crystal	space group	case	functional	remark	specific surface energy [J/m2]
Hf4VN4	I4/m	(110) surface, 4.9 Å film	HSE06 hybrid DFT	doubtful: it includes the strain energy of another functional's geometry	2.9
In2Ga3Sb5	I-4m2	(100) surface, 6.7 Å film	PBEsol+D3	doubtful: it includes the strain energy of another functional's geometry	0.7
orthorhombic Ni$_{5}$Ru (010)	Pmmn	7.5 Å slab	DFT (PBEsol)	-	2.5
Ru4Rh5	I4/mmm	(100) surface, 8.0 Å film	vdW-DF3-opt1	doubtful: it includes the strain energy of another functional's geometry	3.0
PtPdSi4	R-3m	(11-20) surface, 6.1 Å film	MS-B86bl	doubtful: it includes the strain energy of another functional's geometry	1.1
monoclinic PdPtTe$_{4}$ (110)	C2/m	11.9 Å slab	DFT (PBEsol)	-	0.8
monoclinic WYO$_{4}$ (010)	C2/c	16.4 Å slab	HSE06 hybrid DFT	doubtful: it includes the strain energy of another functional's geometry	0.6
Ba2Ag3Se2S2	I4/mmm	(100) surface, 4.8 Å film	DFT (PBEsol)	-	0.5
Ni2CuSn4	R-3m	(10-11) surface, 10.7 Å film	HSE06 hybrid DFT	doubtful: it includes the strain energy of another functional's geometry	0.9
tetragonal zinc silicate (Zn$_{2}$SiO$_{4}$)	I$\bar{4}$2m	(100) face, 9.4 Å slab	DFT (PBEsol)	-	0.9
FeCo4	I4/m	(110) surface, 13.2 Å film	PET-OMat-S (machine-learned potential)	-	2.5
L12 Pt$_{3}$Ti (311)	Pm$\bar{3}$m	3.5 Å slab	HSE06 hybrid DFT	doubtful: it includes the strain energy of another functional's geometry	2.3
trigonal Zn$_{2}$MgO$_{3}$ (10$\bar{1}$0)	P$\bar{3}$m1	7.8 Å slab	HSE06 hybrid DFT	-	2.1
Ti2NiAs	P21/m	(100) surface, 9.3 Å film	SCAN+rVV10	doubtful: it includes the strain energy of another functional's geometry	2.0
orthorhombic ReNbS$_{2}$Te$_{2}$ (110)	Imm2	5.1 Å slab	HSE06 hybrid DFT	doubtful: it includes the strain energy of another functional's geometry	0.5
hexagonal PtSc$_{6}$Se$_{2}$ (10$\bar{1}$0)	P$\bar{6}$2m	19.4 Å slab	r2SCAN+SOC	doubtful: it includes the strain energy of another functional's geometry	0.7